1. CePdZn (space group P6̄2m, #189): DFT-r2SCAN ρλ along the worst axis 29.4 ×10⁻¹⁶ Ω m²
2. La4CuGa (space group P21/m): DFT-r2SCAN ρλ along the worst axis 26.6 ×10⁻¹⁶ Ω m²
3. ZnInGa5 (space group P4/mmm): DFT-r2SCAN ρλ along the worst axis 9.61 ×10⁻¹⁶ Ω m²
4. LaSn₂Bi (space group P4/mmm, #123): r²SCAN+rVV10 ρλ along the worst axis 12.3 ×10⁻¹⁶ Ω m²
5. MgGa₆Al₂ (space group C2/c, #15): DFT-r2SCAN ρλ along the worst axis 21.7 ×10⁻¹⁶ Ω m²
6. Mg₂HfIn₃ (space group Cmmm, #65): DFT-r2SCAN ρλ along the worst axis 23.2 ×10⁻¹⁶ Ω m²
7. Ti₅Co₄Au (space group P4/mmm, #123): DFT-r2SCAN ρλ along the worst axis 24.3 ×10⁻¹⁶ Ω m², spin polarisation of the current 50 %
8. MgTiNi₂Sn₂ (space group R3m, #160): DFT-r2SCAN ρλ along the worst axis 29.2 ×10⁻¹⁶ Ω m²
9. Zn₃Ga₂ (space group R3̄m, #166): DFT-r2SCAN ρλ along the worst axis 8.90 ×10⁻¹⁶ Ω m²
10. MnP-type FeAs (space group Pnma): DFT-r2SCAN ρλ along the worst axis 209 ×10⁻¹⁶ Ω m²
11. BaAg2CrSe4 (space group I222): r²SCAN+rVV10 ρλ along the worst axis 316 ×10⁻¹⁶ Ω m², spin polarisation of the current -12 %
12. Rh3SnB (space group I4/mcm): DFT-r2SCAN ρλ along the worst axis 51.9 ×10⁻¹⁶ Ω m²
13. Lu₂Ni₃B₆ (space group Cmmm, #65): DFT-r2SCAN ρλ along the worst axis 22.6 ×10⁻¹⁶ Ω m², spin polarisation of the current 6 %
14. ScCo₂RhB (space group P4/mmm, #123): DFT-r2SCAN ρλ along the worst axis 43.0 ×10⁻¹⁶ Ω m²
15. Ce₂PdCuSb₄ (space group P4̄m2, #115): r²SCAN+rVV10 ρλ along the worst axis 44.3 ×10⁻¹⁶ Ω m²
16. Na2MnRuO6 (space group P21/c): r²SCAN+U ρλ along the worst axis 25.7 ×10⁻¹⁶ Ω m², spin polarisation of the current -71 %
17. Ca2CuAl4Ge2 (space group I4/mmm): DFT-r2SCAN ρλ along the worst axis 35.4 ×10⁻¹⁶ Ω m²
18. BaIn2Si2 (space group Cmcm): DFT-r2SCAN ρλ along the worst axis 69.6 ×10⁻¹⁶ Ω m²
19. Ag3Sn (space group I4/mmm): DFT-r2SCAN ρλ along the worst axis 12.8 ×10⁻¹⁶ Ω m²
20. Sr₂Rh₃AuBi₄ (space group P4̄m2, #115): r²SCAN+rVV10 ρλ along the worst axis 50.4 ×10⁻¹⁶ Ω m²
21. SrMg₄Ag (space group Pmma, #51): DFT-r2SCAN ρλ along the worst axis 28.1 ×10⁻¹⁶ Ω m²
22. CuAu₃ZnGa (space group P2₁/m, #11): DFT-r2SCAN ρλ along the worst axis 14.0 ×10⁻¹⁶ Ω m²
23. ScNi₂RuC (space group P4/mmm, #123): DFT-r2SCAN ρλ along the worst axis 20.9 ×10⁻¹⁶ Ω m²
24. Zr₁₂AgZn₃ (space group P4/mmm, #123): DFT-r2SCAN ρλ along the worst axis 25.4 ×10⁻¹⁶ Ω m²
25. Nb₂NiGe (space group P2₁/m, #11): DFT-r2SCAN ρλ along the worst axis 20.6 ×10⁻¹⁶ Ω m², spin polarisation of the current 14 %
26. TiNi₁₄Si (space group P4/mmm, #123): DFT-r2SCAN ρλ along the worst axis 14.6 ×10⁻¹⁶ Ω m², spin polarisation of the current 39 %
27. Ba₂AgBi₃ (space group Pmm2, #25): r²SCAN+rVV10 ρλ along the worst axis 59.4 ×10⁻¹⁶ Ω m²
28. Pt2Ga2Bi (space group I4/mmm): DFT-r2SCAN ρλ along the worst axis 16.4 ×10⁻¹⁶ Ω m²
29. CaCu₈Zn₃ (space group P3m1, #156): DFT-r2SCAN ρλ along the worst axis 14.1 ×10⁻¹⁶ Ω m²
30. La₂YCu₉ (space group R3̄m, #166): DFT-r2SCAN ρλ along the worst axis 24.6 ×10⁻¹⁶ Ω m²
31. SrPt12B6 (space group R-3m): DFT-r2SCAN ρλ along the worst axis 27.1 ×10⁻¹⁶ Ω m²
32. CuZn₂Ga₆ (space group R3, #146): DFT-r2SCAN ρλ along the worst axis 11.5 ×10⁻¹⁶ Ω m²